Calculated properties

## orthorhombic HoRuB$_{2}$ (Pnma)
DFT-r2SCAN results
volume: 12.2 Å³ per atom

## monoclinic Na$_{2}$TmYTe$_{4}$ (P2/m)
r2SCAN+rVV10 results
volume: 30.7 Å³ per atom

## tetragonal La$_{5}$AgS$_{8}$ (I-4)
DFT-r2SCAN results
volume: 23.8 Å³ per atom

## triclinic Au$_{3}$Ge$_{2}$ (P-1)
DFT-r2SCAN results
volume: 19.0 Å³ per atom